{"formula": "Ca2PdPt5Al4", "sg": "Cmmm", "xc": "TPSS", "remark": "doubtful", "near-Fermi-level density of states (DOS, window half-width ≈ 0.4 eV) [states/eV per atom]": 0.267}
{"formula": "Fe2 Si3 Zr3", "sg": "Cmcm, orthorhombic", "case": "Ge at the Si position (next to 2 Fe and 7 Zr), on 1 of 18 sublattice sites", "xc": "DFT-LDA", "near-Fermi-level density of states (DOS, window half-width ≈ 0.4 eV) [states/eV per atom]": 0.843}
{"formula": "Hf11 O3 W1", "sg": "P1, triclinic", "case": "pair in the far arrangement", "xc": "r2SCAN meta-GGA", "near-Fermi-level density of states (DOS, window half-width ≈ 0.4 eV) [states/eV per atom]": 0.575}
{"formula": "ordered Cs0.5K0.5PtO2", "sg": "Pm, monoclinic", "case": "Ba at the Cs position, on 1 of 4 sublattice sites", "xc": "DFT (PBEsol)", "remark": "doubtful: it relaxed to a cell whose proportions differ from the given one's by over 8%", "near-Fermi-level density of states (DOS, window half-width ≈ 0.4 eV) [states/eV per atom]": 0.522}
{"formula": "Zr5Pb3P", "sg": "P63/mcm", "case": "neutral Zr vacancy (8-fold site), 36-atom cell", "xc": "r2SCAN+SOC", "near-Fermi-level density of states (DOS, window half-width ≈ 0.4 eV) [states/eV per atom]": 0.564}
{"formula": "B4 Cr1 W3", "sg": "P1, triclinic", "case": "C at the B position (site 4 of 4), on 1 of 16 sublattice sites", "xc": "DFT (PBEsol)", "near-Fermi-level density of states (DOS, window half-width ≈ 0.4 eV) [states/eV per atom]": 0.451}
{"formula": "Nb1 Se8 Ti1 W2", "sg": "P-6m2, hexagonal", "xc": "GFN1-xTB (tight binding)", "remark": "doubtful: it relaxed to a cell whose proportions differ from the given one's by over 8%", "near-Fermi-level density of states (DOS, window half-width ≈ 0.4 eV) [states/eV per atom]": 0.549}
{"formula": "CaZr3N4", "sg": "P63/mmc", "xc": "HSE06 hybrid DFT", "near-Fermi-level density of states (DOS, window half-width ≈ 0.4 eV) [states/eV per atom]": 0.218}
{"formula": "Ag3 Pt2", "sg": "P2/m, monoclinic", "case": "neutral missing Ag atom (site 2 of 3), supercell of 30 atoms", "xc": "DFT (PBEsol)", "near-Fermi-level density of states (DOS, window half-width ≈ 0.4 eV) [states/eV per atom]": 0.530}
{"formula": "Ge1 Nb1 Ti2", "sg": "P21/m, monoclinic", "xc": "HSE12s", "near-Fermi-level density of states (DOS, window half-width ≈ 0.4 eV) [states/eV per atom]": 0.556, "ΔE_mix vs. Cmcm Ti3Ge and Cmcm Nb3Ge [meV per atom]": 14.03}
{"formula": "Ag1 In5 Y3", "sg": "P31m, trigonal", "xc": "v2-sregTM", "near-Fermi-level density of states (DOS, window half-width ≈ 0.4 eV) [states/eV per atom]": 0.450}
{"formula": "TaWMoP3", "sg": "R3", "case": "Zr substituting for Ta, 1 in 4", "xc": "r2SCAN meta-GGA", "near-Fermi-level density of states (DOS, window half-width ≈ 0.4 eV) [states/eV per atom]": 0.438}